LAK on r2SCAN geometries predicts that a Zn atom (bonded to 4 O; 2.67 Å from the defect) at interstitial H (charge +1; as a hydroxyl; nearest metals Zn at 2.4 Å, Zn at 2.4 Å, In at 2.6 Å, Zn at 2.7 Å and In at 2.9 Å) in a-InGaZnO4 (cooling rate 3 K/ps) (remark: such values missed their lab check; a learned potential made the glass) has a quadrupole coupling C_Q of ⁶⁷Zn of 20.4 MHz. HSE06 on r2SCAN geometries gives a Zn atom (bonded to 4 O; 3.68 Å from the defect) at an O vacancy (charge 0; the missing O was bonded to 1 In and 4 Zn; nearest metals Zn at 1.7 Å, Zn at 1.7 Å, In at 2.3 Å, Zn at 2.3 Å and Zn at 2.4 Å) in In-Zn-O in the amorphous phase (In:Zn at. ratio 1:5) (remark: such values missed their lab check; a learned potential made the glass; it may ionize in a larger cell) a quadrupole coupling C_Q of ⁶⁷Zn of -20.5 MHz. HSE06 on r2SCAN geometries predicts that a Zn atom (bonded to 5 O at 2.02 to 2.31 Å) in amorphous InGaZnO_x (In/Ga/Zn molar ratio 1/3/6) (sample 1, generated by quenching, no defect introduced) (remark: such values missed their lab check; a learned potential made the glass) has a quadrupole coupling C_Q of ⁶⁷Zn of -17.2 MHz. LAK on r2SCAN geometries predicts that a Zn atom (bonded to 3 O; 3.74 Å from the defect) at interstitial H (charge +1; as a hydroxyl; nearest metals Ga at 2.4 Å, Zn at 2.6 Å, In at 2.6 Å, Ga at 2.7 Å and Zn at 2.9 Å) in amorphous In-Ga-Zn oxide (In:Ga:Zn = 1:3:2) (remark: such values missed their lab check; a learned potential made the glass) has a quadrupole coupling C_Q of ⁶⁷Zn of 52.9 MHz. r2SCAN predicts that a Zn atom (bonded to 4 O; to 5 O without the defect; 2.92 Å from the defect) at interstitial H (charge -1; as H on metal; nearest metals Zn at 1.6 Å, Zn at 1.7 Å, Zn at 2.6 Å, Zn at 2.6 Å and Zn at 2.8 Å) in In-Zn-O in the amorphous phase (In:Zn at. ratio 1:3) (remark: such values missed their lab check; a learned potential made the glass; usually not the lowest form at this charge; includes a lasting rearrangement of the glass; the sign means little, as η is near 1) has a quadrupole coupling C_Q of ⁶⁷Zn of -24.0 MHz and a field-gradient asymmetry η of 0.92. r2SCAN gives a Zn atom (bonded to 4 O; 3.26 Å from the defect) at interstitial H (charge -1; as H on metal; nearest metals Zn at 1.6 Å, In at 1.9 Å, In at 3.0 Å, Zn at 3.3 Å and Zn at 3.3 Å) in amorphous InGaZnO_x (In/Ga/Zn molar ratio 2/2/1) (remark: such values missed their lab check; a learned potential made the glass; usually not the lowest form at this charge; includes a lasting rearrangement of the glass) a quadrupole coupling C_Q of ⁶⁷Zn of -26.9 MHz and a field-gradient asymmetry η of 0.43. HSE06 on r2SCAN geometries predicts that a Zn atom (bonded to 4 O; 3.17 Å from the defect) at an O vacancy holding one H (charge -1; as H on metal; the missing O was bonded to 2 In and 2 Zn; nearest metals Zn at 1.6 Å, In at 1.9 Å, Zn at 2.3 Å, In at 2.8 Å and Zn at 3.5 Å) in amorphous InGaZnO_x (In/Ga/Zn molar ratio 1/1/2) (remark: such values missed their lab check; a learned potential made the glass; metals trap two of the electrons, and in HSE06 such forms are almost never as stable as charge +1) has a quadrupole coupling C_Q of ⁶⁷Zn of 33.4 MHz. r2SCAN predicts that a Zn atom (bonded to 4 O; 3.20 Å from the defect) at an O vacancy (charge +2; the missing O was bonded to 3 In and 1 Zn; nearest metals Zn at 2.1 Å, In at 2.5 Å, In at 2.8 Å, In at 2.9 Å and Zn at 3.2 Å) in amorphous In-Ga-Zn oxide (In:Ga:Zn = 5:1:3) (remark: such values missed their lab check; a learned potential made the glass; includes a lasting rearrangement of the glass) has a quadrupole coupling C_Q of ⁶⁷Zn of -7.9 MHz and a field-gradient asymmetry η of 0.77. LAK on r2SCAN geometries predicts that a Zn atom (bonded to 4 O; 3.00 Å from the defect) at interstitial H (charge -1; as H on metal; nearest metals Zn at 1.6 Å, Zn at 2.7 Å, Zn at 2.8 Å, Zn at 3.0 Å and Zn at 3.2 Å) in Ga-Zn-O in the amorphous phase (Ga:Zn at. ratio 1:5) (remark: such values missed their lab check; a learned potential made the glass; usually not the lowest form at this charge; includes a lasting rearrangement of the glass) has a quadrupole coupling C_Q of ⁶⁷Zn of 32.8 MHz. LAK on r2SCAN geometries predicts that a Zn atom (bonded to 3 O; to 4 O without the defect; 2.31 Å from the defect) at an O vacancy holding one H (charge -1; as H on metal; the missing O was bonded to 1 In, 1 Ga and 2 Zn; nearest metals Zn at 2.0 Å, In at 2.1 Å, Zn at 2.3 Å, Ga at 2.4 Å and Zn at 2.9 Å) in amorphous InGaZnO_x (In/Ga/Zn molar ratio 5/1/6) (remark: such values missed their lab check; a learned potential made the glass; it may ionize in a larger cell; metals trap two of the electrons, and in HSE06 such forms are almost never as stable as charge +1) has a quadrupole coupling C_Q of ⁶⁷Zn of 54.8 MHz. r2SCAN predicts that a Zn atom (bonded to 4 O; to 5 O without the defect; 2.40 Å from the defect) at interstitial H (charge +1; as a hydroxyl; nearest metals Zn at 2.4 Å, Zn at 2.4 Å, Zn at 2.5 Å, Zn at 2.7 Å and Zn at 2.8 Å) in amorphous In-Ga-Zn oxide (In:Ga:Zn = 1:1:4) (remark: such values missed their lab check; a learned potential made the glass) has a quadrupole coupling C_Q of ⁶⁷Zn of -14.7 MHz and a field-gradient asymmetry η of 0.79. HSE06 on r2SCAN geometries gives a Zn atom (bonded to 5 O at 1.92 to 2.38 Å) in amorphous In-Ga-Zn oxide (In:Ga:Zn = 4:2:3) (defect-free, quenched sample 6) (remark: such values missed their lab check; a learned potential made the glass) a quadrupole coupling C_Q of ⁶⁷Zn of -14.0 MHz. LAK on r2SCAN geometries gives a Zn atom (neighbours O at 1.94, 1.94 and 1.98 Å; H at 1.62 Å; nearest metal Zn at 2.88 Å; 1.62 Å from the defect) at interstitial H (charge -1; as H on metal; nearest metals Zn at 1.6 Å, Ga at 1.9 Å, Zn at 2.3 Å, Ga at 2.8 Å and Ga at 3.0 Å) in amorphous InGaZnO_x (In/Ga/Zn molar ratio 2/3/1) (remark: such values missed their lab check; a learned potential made the glass; usually not the lowest form at this charge; the sign means little, as η is near 1) a quadrupole coupling C_Q of ⁶⁷Zn of -8.0 MHz and a field-gradient asymmetry η of 0.96. HSE06 on r2SCAN geometries gives a Zn atom (bonded to 4 O; 3.73 Å from the defect) at an O vacancy holding two H (charge 0; as two H on metals; the missing O was bonded to 3 In; nearest metals In at 2.0 Å, In at 2.1 Å, In at 2.3 Å, In at 2.8 Å and In at 3.3 Å) in amorphous In-Zn oxide (In:Zn = 5:1) (remark: such values missed their lab check; a learned potential made the glass) a quadrupole coupling C_Q of ⁶⁷Zn of -17.8 MHz. r2SCAN gives a Zn atom (bonded to 4 O; 3.48 Å from the defect) at an O vacancy holding one H (charge -1; as H on metal; the missing O was bonded to 3 Ga; nearest metals Ga at 1.5 Å, Ga at 1.7 Å, Ga at 2.1 Å, Ga at 3.2 Å and Ga at 3.4 Å) in Ga-Zn-O in the amorphous phase (Ga:Zn at. ratio 5:1) (remark: such values missed their lab check; a learned potential made the glass; metals trap two of the electrons, and in HSE06 such forms are almost never as stable as charge +1) a quadrupole coupling C_Q of ⁶⁷Zn of 18.5 MHz and a field-gradient asymmetry η of 0.56. r2SCAN predicts that a Zn atom (bonded to 4 O; 3.61 Å from the defect) at interstitial H (charge -1; as H on metal; nearest metals Zn at 1.7 Å, In at 2.0 Å, Ga at 2.9 Å, Zn at 2.9 Å and Zn at 3.2 Å) in amorphous InGaZnO_x (In/Ga/Zn molar ratio 3/1/2) (remark: such values missed their lab check; a learned potential made the glass; usually not the lowest form at this charge) has a quadrupole coupling C_Q of ⁶⁷Zn of -25.5 MHz and a field-gradient asymmetry η of 0.55. LAK on r2SCAN geometries gives a Zn atom (bonded to 5 O at 1.93 to 2.24 Å) in In-Zn-O in the amorphous phase (In:Zn at. ratio 1:1) (sample 3, generated by quenching, no defect introduced) (remark: such values missed their lab check; a learned potential made the glass) a quadrupole coupling C_Q of ⁶⁷Zn of -15.9 MHz. LAK on r2SCAN geometries predicts that a Zn atom (bonded to 4 O; 3.31 Å from the defect) at an O vacancy holding two H (charge 0; as two H on metals; the missing O was bonded to 3 In and 1 Ga; nearest metals Ga at 1.9 Å, In at 2.3 Å, In at 2.6 Å, In at 2.6 Å and Ga at 3.3 Å) in amorphous InGaZnO_x (In/Ga/Zn molar ratio 2/1/2) (remark: such values missed their lab check; a learned potential made the glass; the sign means little, as η is near 1) has a quadrupole coupling C_Q of ⁶⁷Zn of -18.3 MHz. r2SCAN with semicore states gives a Zn atom (bonded to 4 O at 1.95 to 2.03 Å) in In-Zn-O in the amorphous phase (In:Zn at. ratio 1:2) (sample 2, generated by quenching, no defect introduced) (remark: such values missed their lab check; a learned potential made the glass) a quadrupole coupling C_Q of ⁶⁷Zn of -18.9 MHz. HSE06 on r2SCAN geometries gives a Zn atom (bonded to 5 O; to 4 O without the defect; 3.57 Å from the defect) at an O vacancy (charge +2; the missing O was bonded to 2 In, 1 Ga and 1 Zn; nearest metals In at 2.2 Å, Ga at 2.3 Å, In at 2.3 Å, Zn at 2.9 Å and Zn at 3.4 Å) in amorphous In-Ga-Zn oxide (In:Ga:Zn = 2:1:3) (remark: such values missed their lab check; a learned potential made the glass; includes a lasting rearrangement of the glass) a quadrupole coupling C_Q of ⁶⁷Zn of -34.0 MHz.